{"compound": "the reaction B2* → 2 B* on Al/Sc-terminated Al3Sc(111)", "method": "RPBE//rev-vdW-DF2", "remark": "not checked against measurements; the surface itself rearranges; an adsorbed atom has sunk below the surface", "surface reaction energy ΔE, each adsorbate in its own cell [eV]": 0.95}
{"compound": "C₂H₅* + O* -> C₂H₄* + OH* on Ru (101̄1)", "method": "rev-vdW-DF2", "remark": "not checked against measurements", "surface reaction energy ΔE, each adsorbate in its own cell [eV]": 0.11}
{"compound": "amorphous Si₃N₄ with 4.3×10¹⁴ cm⁻² NH₂ and 4.3×10¹⁴ cm⁻² NH", "system": "reaction N-H* + SiMe2Cl2 → N-SiMe2Cl* + HCl (SiMe2Cl2 = dichlorodimethylsilane), A = 1.16 nm² per cell", "method": "optB88-vdW//r2SCAN+rVV10", "remark": "not checked against measurements; its edge-sharing tetrahedra may be unusually reactive; one patch of a glass that a learned potential made; other bonds change too; the adsorbed by-product has given its proton to another atom; the slab has a lower form", "reaction energy to the adsorbed products, relative to the separated reactants [eV]": -1.34, "E_des of the gaseous product [eV]": 1.01}
{"compound": "reaction Mo((CH3)3CNH)((CH3)3CN)(NH2)* → Mo((CH3)3CN)2(NH2)* + H* on Mo/N-terminated β-Mo2N(001)", "method": "RPBE//rev-vdW-DF2", "remark": "this method puts whole depositions too far uphill; the program warned about an electronic state", "surface reaction energy ΔE, each adsorbate in its own cell [eV]": -0.26}
{"compound": "the reaction SiH3SiH2SiH2* → SiH3SiH2* + SiH2* on Si-terminated NbSi2(10-12)", "method": "RPBE//rev-vdW-DF2", "remark": "not checked against measurements", "surface reaction energy ΔE, each adsorbate in its own cell [eV]": -0.53}
{"compound": "Cl-terminated Si(100)-(2×1), one Cl per dimer atom", "system": "etch step (*Si)SiCl3 → *SiCl + SiCl2(g) (SiCl2 leaving; once the site has reacted with 2 Cl2), surface area of 1.18 nm² per cell", "method": "r2SCAN+rVV10", "remark": "not checked against measurements; includes the strain of a crowded layer", "ΔE to the adsorbed final state, prior to desorption [eV]": 0.65}
{"compound": "the reaction SiBrCl2* → SiCl2* + Br* on Si-terminated TaSi2(10-12)", "method": "RPBE//rev-vdW-DF2", "remark": "not checked against measurements", "surface reaction energy ΔE, each adsorbate in its own cell [eV]": -0.32}
{"compound": "otherwise clean Si(001)-2×1, with its top layer of Ge", "system": "reaction SiH2CH3* → SiH2* + CH3* (decomposition of an adsorbed fragment; the group's CH3 moves to a surface Ge atom that is two bonds from its site, and its Si atom bonds to a surface Ge atom that is two bonds from its site) at the two atoms of one dimer (Ge-SiH2CH3 and Ge-H), 2.36 nm² cell", "method": "HSE06-D3(BJ)//r2SCAN+rVV10", "remark": "not checked against measurements; a state with two lone dangling bonds may have a lower, spin-polarized form", "reaction energy ΔE [eV]": 0.19}
{"compound": "TiN(100) (clean surface)", "system": "reaction [C4H9S]* + MoOF4 → F* + [C4H9S]MoOF3* at a full inhibitor layer of butanethiol (bound by BuSH → C4H9S* + ½ H2; 5.6 per nm²), A = 1.78 nm² per cell", "method": "r2SCAN+rVV10", "remark": "not checked against measurements; other bonds change too; the reference layer relaxed to a lower form", "reaction energy from the separated reactants to the separated products [eV]": 0.72}
{"compound": "bare Mo(110)", "system": "reaction Mo(NtBu)2(NMe2)2 → C12H29MoN4* + H* (by C-H scission; Mo(NtBu)2(NMe2)2 = bis(tert-butylimido)bis(dimethylamido)molybdenum), 1.54 nm² cell", "method": "optB88-vdW//r2SCAN+rVV10", "remark": "not checked against measurements", "energy change from isolated reactants to adsorbed products, surface annealed [eV]": -5.39}
{"compound": "amorphous SiO₂ with 4.1 OH per 100 Å² of surface", "system": "reaction [C2H3O2]* + WCl5 → Cl* + [C2H3O2]WCl4 at a full inhibitor layer of acetic acid (bound by AcOH + OH* → C2H3O2* + H2O; 3.4 per nm²), A = 1.45 nm² per cell", "method": "HSE06-D3(BJ)//r2SCAN+rVV10", "remark": "not checked against measurements; one patch of a glass that a learned potential made; the slab has a lower form", "reaction energy to the adsorbed products, relative to the separated reactants [eV]": -1.04, "reaction energy from the separated reactants to the separated products [eV]": -0.11}
{"compound": "clean W(110)", "system": "reaction HfCp2Cl2 → Hf(C5H5)2Cl* + Cl* (HfCp2Cl2 = dichlorobis(cyclopentadienyl)hafnium) at a full inhibitor layer of acetylacetone (enol) (bound by Hacac → C5H7O2* + ½ H2; 2.7 per nm²), A = 1.48 nm² per cell", "method": "rev-vdW-DF2//r2SCAN+rVV10", "remark": "not checked against measurements; a product has no bond to the surface, and might desorb; other bonds change too; the inhibitors move aside, over an unknown barrier", "reaction energy to the adsorbed products, relative to the separated reactants [eV]": 0.18}
{"compound": "surface reaction Ir(C₂H₅)(CO)₃_ads → Ir(CO)₃_ads + C₂H₅_ads at the Al/Ir-terminated (110) surface of IrAl", "method": "r2SCAN+rVV10//rev-vdW-DF2", "remark": "this method puts whole depositions too far uphill", "surface reaction energy ΔE, each adsorbate in its own cell [eV]": -0.05}
{"compound": "hydrogen-passivated silicon (001) 2×1 surface with one buried Ga atom just under the reaction site", "system": "reaction H* + H* → H2(g) (recombinative desorption) at neighbouring atoms of two dimers in one row (Si-H and Si-H), A = 2.36 nm² per surface cell", "method": "RPBE//r2SCAN+rVV10", "remark": "not checked against measurements", "E_rxn to fully separated products [eV]": 1.35, "energy change of reaction up to the adsorbed products [eV]": 1.38, "desorption energy of the gas-phase product [eV]": -0.02}
{"compound": "θ-CuAl₂(001), Al-terminated: cyclo[CCHCHCHCH]* → cyclo[CCCHCHCH]* + H*", "method": "r2SCAN+rVV10//rev-vdW-DF2", "remark": "not checked against measurements; the surface itself rearranges", "surface reaction energy ΔE, each adsorbate in its own cell [eV]": 0.48}
{"compound": "reaction AlCpI* → AlI* + (Cp)* on Al/Rh-terminated RhAl(110)", "method": "rev-vdW-DF2", "remark": "this method puts whole depositions too far uphill", "surface reaction energy ΔE, each adsorbate in its own cell [eV]": 0.07}
{"compound": "reaction Ru(Cp)* + H* → Ru* + CpH* on Al-terminated RuAl(100)", "method": "r2SCAN+rVV10//rev-vdW-DF2", "remark": "this method puts whole depositions too far uphill", "surface reaction energy ΔE, each adsorbate in its own cell [eV]": 1.66}
{"compound": "bond scission step SiH₂Cl₂* → SiHCl₂* + H* on the Co/Si-terminated (100) facet of CoSi decorated with Co adatoms at 20.5 nm⁻²", "system": "in-plane cell area 1.17 nm²", "method": "optB88-vdW//rev-vdW-DF2", "remark": "not checked against measurements; it may split as it lands; an adsorbed state may be short-lived", "surface reaction energy ΔE, each adsorbate in its own cell [eV]": -1.95}
{"compound": "amorphous phase of La₂Si₂O₇", "system": "reaction La-O + HF → La-F + H-O of one molecule with one La-O bond, lowest identified by screening such bonds", "method": "r2SCAN on r2SCAN+rVV10 geometries", "remark": "the same calculation in r2SCAN+rVV10 missed its lab check on reaction energies; a learned potential made the glass; the search is unsure in glasses with a metal; the attacked bond doesn't fully break", "Δ_rE relative to the infinitely separated molecule and glass, negative if exoergic [eV]": -2.47}
{"compound": "reaction SiH3Cl* → SiH3* + Cl* on Si-terminated NiSi2(111) precovered with 3.3 (EtCp) per nm²", "system": "in-plane cell area 1.54 nm²", "method": "rev-vdW-DF2", "remark": "not checked against measurements; the layer rearranges into a lower form than its reference; the layer has a lower arrangement that the search missed; the search may have missed a lower arrangement of the layer", "surface reaction energy ΔE, each adsorbate in its own cell [eV]": -0.01}
{"compound": "amorphous Si₂N₂O surface model with NH₂, OH and NH groups at respective areal densities of 1.7, 3.4 and 3.4 nm⁻²", "system": "reaction O-H* + GeCl4 → O-GeCl3* + HCl, A = 1.18 nm² per cell", "method": "optB88-vdW//r2SCAN+rVV10", "remark": "not checked against measurements; its edge-sharing tetrahedra may be unusually reactive; one patch of a glass that a learned potential made; the slab has a lower form", "reaction energy from the separated reactants to the separated products [eV]": -0.18}
{"compound": "reaction Co(tmeda)* → Co* + tmeda* on Si-terminated CoSi2(111) precovered with 2.7 Co per nm²", "system": "1.12 nm² cell, tmeda: tetramethylethylenediamine", "method": "rev-vdW-DF2", "remark": "this method puts whole depositions too far uphill", "surface reaction energy ΔE, each adsorbate in its own cell [eV]": 0.03}
{"compound": "COH(a) → OH(a) + C(a) on the rhodium (111) surface", "method": "rev-vdW-DF2", "remark": "not checked against measurements", "surface reaction energy ΔE, each adsorbate in its own cell [eV]": 0.53}
{"compound": "reaction NiCp2* → Ni(cyclo[CCHCHCHCH])(Cp)* + H* on Ni-terminated δ-Ni2Si(100) (axes b < a < c)", "method": "RPBE//rev-vdW-DF2", "remark": "this method puts whole depositions too far uphill", "surface reaction energy ΔE, each adsorbate in its own cell [eV]": -1.34}